First-principles data

MnS₂ in Pnnm; r2SCAN + SOC; m_orb(Mn) for M ∥ a 0.004 μB; m_orb(Mn) for M ∥ b 0.004 μB
Ir₂CrAl in I4/mmm; r2SCAN + SOC; Cr orbital moment for magnetization along [0 1 0.15] 0.066 μB
CrPd₉Sb₂ in P4/mmm; r2SCAN + SOC; Cr orbital magnetic moment (spin quantization axis along c) 0.007 μB; m_orb(Cr) for M ∥ a 0.009 μB
VMn₂Co₅ in I4/mmm; r2SCAN + SOC; V orbital magnetic moment (spin quantization axis along c) -0.014 μB; Mn orbital magnetic moment (spin quantization axis along c) 0.011 μB; m_orb(Mn) for M ∥ a 0.015 μB
Mn₂RhPd₉ in P4/mmm; r2SCAN + SOC; Mn orbital magnetic moment (spin quantization axis along c) 0.013 μB; Rh orbital magnetic moment (spin quantization axis along c) 0.115 μB; m_orb(Mn) for M ∥ a 0.014 μB; m_orb(Rh) for M ∥ a 0.141 μB
MoMn2Ir in Imm2; r2SCAN + SOC; m_orb(Mo) for M ∥ a 0.036 μB; Mo orbital magnetic moment (spin quantization axis along c) 0.007 μB
ThMn12-type ZrFe₁₂; r2SCAN + SOC; Zr orbital magnetic moment (spin quantization axis along c) -0.019 μB; m_orb(Zr) for M ∥ a -0.023 μB
ScFeGa in Imma; r2SCAN + SOC; m_orb(Fe) for M ∥ b 0.057 μB; Fe orbital magnetic moment (spin quantization axis along c) 0.052 μB
CoPd in Cmmm; r2SCAN + SOC; m_orb(Pd) for M ∥ b 0.035 μB; m_orb(Pd) for M ∥ a 0.033 μB
Ti₂Mn₃Ga in P6₃/mmc; r2SCAN + SOC; Mn orbital magnetic moment (spin quantization axis along c) 0.008 μB; m_orb(Mn) for M ∥ a 0.007 μB
TiNbNi₂Si₄ in P4mm; r2SCAN + SOC; m_orb(Nb) for M ∥ a 0.000 μB; m_orb(Ni) for M ∥ a 0.020 μB
Pt₂NiGe in P4/mmm; r2SCAN + SOC; Ni orbital magnetic moment (spin quantization axis along c) -0.007 μB; m_orb(Ni) for M ∥ a 0.018 μB
Fe₅Pt in P4/mmm; r2SCAN + SOC; Pt orbital magnetic moment (spin quantization axis along c) 0.110 μB; m_orb(Pt) for M ∥ a 0.124 μB
ZnMnTe₂ in P4̄m2; r2SCAN + SOC; Mn orbital magnetic moment (spin quantization axis along c) 0.023 μB; m_orb(Mn) for M ∥ a 0.028 μB
Co₂In₂Ga in Immm; r2SCAN + SOC; m_orb(In) for M ∥ a -0.003 μB; m_orb(Ga) for M ∥ a 0.000 μB; In orbital magnetic moment (spin quantization axis along c) -0.003 μB; Ga orbital magnetic moment (spin quantization axis along c) -0.003 μB
MnCo₄Zn₂ in Cmmm; r2SCAN + SOC; Mn orbital magnetic moment (spin quantization axis along c) 0.019 μB; m_orb(Mn) for M ∥ a 0.019 μB
Fe₅Co₂ in C2/m; r2SCAN + SOC; Co orbital moment for magnetization along [0.80 0 1] 0.072 μB
CrPt₂Cu in Pmmm; r2SCAN + SOC; m_orb(Cr) for M ∥ b 0.029 μB
AgCrSe₂ in R3̄m; r2SCAN + SOC; Cr orbital magnetic moment (spin quantization axis along c) 0.000 μB; Se orbital magnetic moment (spin quantization axis along c) 0.005 μB; m_orb(Cr) for M ∥ a -0.006 μB
La₄FeO₈ in Cmmm; r2SCAN + SOC; m_orb(Fe) for M ∥ b 0.005 μB; m_orb(Fe) for M ∥ a 0.020 μB
YSc₂Fe₉ in R3̄m; r2SCAN + SOC; Y orbital magnetic moment (spin quantization axis along c) -0.008 μB; m_orb(Y) for M ∥ a -0.006 μB
Cu₂ZnMnS₄ in I4̄2m; r2SCAN + SOC; Mn orbital magnetic moment (spin quantization axis along c) -0.002 μB; S orbital magnetic moment (spin quantization axis along c) -0.002 μB; m_orb(Mn) for M ∥ a 0.003 μB; m_orb(S) for M ∥ a -0.002 μB
MnSc2Se4 in Fd-3m; r2SCAN + SOC; Mn orbital magnetic moment (spin quantization axis along [011]) 0.011 μB; Mn orbital magnetic moment (spin quantization axis along [0 1 1̄]) 0.011 μB
MnFe₂B₄ in Immm; r2SCAN + SOC; m_orb(Mn) for M ∥ b 0.009 μB; m_orb(Fe) for M ∥ b 0.040 μB; Mn orbital moment for magnetization along [0.89 0 1] 0.002 μB; Fe orbital moment for magnetization along [0.89 0 1] 0.031 μB
FeNiPd₄ in Cmmm; r2SCAN + SOC; Fe orbital magnetic moment (spin quantization axis along c) 0.055 μB; m_orb(Fe) for M ∥ a 0.055 μB
Fe4Pt5Cu in P4/mmm; r2SCAN + SOC; m_orb(Cu) for M ∥ a -0.012 μB
Co₂NiInN in P4/mmm; r2SCAN + SOC; m_orb(In) for M ∥ a -0.002 μB
MnPd₆In₅ in Cmmm; r2SCAN + SOC; m_orb(Mn) for M ∥ a 0.011 μB; m_orb(Mn) for M ∥ b 0.012 μB
Hg2MnCl6 in C2/m; r2SCAN + SOC; m_orb(Mn) for M ∥ b 0.004 μB; Mn orbital moment for magnetization along [0.21 0 1] 0.005 μB
Fe₂CoNi₅ in Pbam; r2SCAN + SOC; m_orb(Fe) for M ∥ a 0.050 μB; m_orb(Fe) for M ∥ b 0.050 μB; m_orb(Co) for M ∥ b 0.066 μB
Cr₂TiTe₄ in C2/m; r2SCAN + SOC; Cr orbital moment for magnetization along [1 0 0.73] 0.020 μB; Ti orbital moment for magnetization along [1 0 0.73] -0.046 μB; m_orb(Cr) for M ∥ b 0.022 μB
CrFeIr in P6̄m2; r2SCAN + SOC; Fe orbital magnetic moment (spin quantization axis along c) 0.085 μB; m_orb(Cr) for M ∥ a 0.019 μB